Calculated properties

formula, system, functional, remark, result
gaseous Ni(O2CH), name: (formato)nickel, CCSD(T)//ωB97X-D3(BJ), "not checked against measurements; a ground state's spin is unsure; this method's vertical and adiabatic electronic energies are in an impossible order, so at least one is poor", AEA 0.60 eV
"hydroxylated hexagonal La2O3(0001), with 10.0 OH per nm²", "reaction O-H* + TiCl4 → O-TiCl3* + HCl (first ligand exchange), 1.20 nm² cell", ωB97M-V//r2SCAN+rVV10, not checked against measurements, "reaction energy from separated reactants to separated products -1.68 eV; E_rxn at the most stable site found (separated products vs. separated reactants) -2.52 eV; E_rxn with the gaseous product still adsorbed, relative to the separated reactants -1.81 eV; energy cost of desorbing the gaseous product from the surface 0.12 eV"
the reaction O2* → 2 O* on Ru(0001) precovered with 1.3 hfac per nm², "1.59 nm² cell, hfac: hexafluoroacetylacetonate", r2SCAN+rVV10//rev-vdW-DF2, the same calculation in rev-vdW-DF2 missed its lab check on clean surfaces' barriers; no saddle was found on the path, "highest energy on the proposed pathway, referenced to products adsorbed on separate slabs 4.34 eV"
ScF3 (100) facet at its site of sixfold coordination, "ligand transfer F* + AlCl(CH3)2 → CH3* + AlFCl(CH3), which hands CH3 to a top Sc atom (originally bonded to 6 F), 1.62 nm² supercell", r2SCAN+rVV10, -, C-Sc distance of the newly formed bond in the product 2.17 Å